[r2SCAN, for the best-conducting or the mean polarisation] Sr5Bi3O12 (P-1): photon energy for an interband contribution of 1 to the imaginary permittivity (light polarized along the best-conducting direction or polarization-averaged) = 1.49 eV, lowest plasmon energy (best-conducting or mean polarization) = 0.78 eV
[LDA against the same mixture relaxed again] CuGe2As3 (Cc), compare: mixture: LDA energy relative to the mixture of competing phases = 1 meV/atom
[DFT-r2SCAN] LaSiO3F (P-62c), (11-22) surface: surface energy per unit area = 1.03 J m⁻²
[Boltzmann equation in r2SCAN] LaSc3Se6 (P21/m): orientation-averaged phonon thermal conductivity at 300 K from r²SCAN Boltzmann transport calculations = 2.04 W/(m K), minimum principal component of κph(300 K) from the BTE at the r²SCAN level = 1.23 W/(m K), highest-to-lowest directional ratio of lattice thermal conductivity κl at 300 K obtained by solving the BTE with r2SCAN force constants = 2.43, mean relative phonon linewidth at 300 K (BTE, r2SCAN) = 1.86 %, coherence fraction κC/(κP + κC) at 300 K from r2SCAN BTE calculations = 13.09 %
[vdW-DF3-opt2] Mg8Pb (I4/mmm): average volume per atom = 23.3 Å³/atom
[DFT-r2SCAN] Rb2TeS (Pnma): average volume per atom = 37.1 Å³/atom
[DD-RSH-CAM with spin-orbit coupling] Cu2ZrSeS2 (C2/m): calculated bandgap difference (lowest direct − fundamental, DD-RSH-CAM) = 0.28 eV
[Boltzmann equation in the hybrid HSE06+D3] Hf2Se3S3 (Pm), temperature: 300: direction-averaged lattice thermal conductivity κ_lat at 300 K from the HSE06 phonon BTE = 9.31 W/(m K), smallest principal value of the HSE06 BTE lattice thermal conductivity tensor at 300 K = 1.59 W/(m K), anisotropy factor κ_lat(max)/κ_lat(min) at T = 300 K from the BTE with the HSE06 hybrid functional = 11.03, avg. phonon linewidth/frequency (300 K, BTE, HSE06) = 0.89 %, relative weight of the Wigner coherence term in κ_lat at 300 K (BTE with the HSE06 hybrid functional) = 0.82 %
[a fit to the RPA's screening (on r2SCAN's bands)] Li2Tl2GeTe4 (Fmm2): range-separation parameter = 1.14 Å⁻¹
[DFT-r2SCAN] Zr2Ni2Cu (Immm): photon-energy span of the hyperbolic band = 0.00 eV, chroma = 0.0, L* value = 79.4, CIE a* = 0.00, color coordinate b* = 0.0, minimum ħω_p over polarizations = 3.12 eV
[r2SCAN, for the best-conducting or the mean polarisation] FePd5 (Cmmm): lowest plasmon energy (best-conducting or mean polarization) = 7.79 eV
[Boltzmann equation in r2SCAN] Li2PdO2 (Immm): coherence fraction κC/(κP + κC) at 300 K from r2SCAN BTE calculations = 1.04 %, lattice thermal conductivity anisotropy κ_max/κ_min at 300 K (r2SCAN) = 2.8, minimum over directions of the r2SCAN lattice thermal conductivity (LTC) at 300 K = 13.34 W/(m K), mean phonon Γ/ω (r2SCAN, 300 K) = 1.8 %, orientation-averaged phonon thermal conductivity at 300 K from r²SCAN Boltzmann transport calculations = 22.47 W/(m K)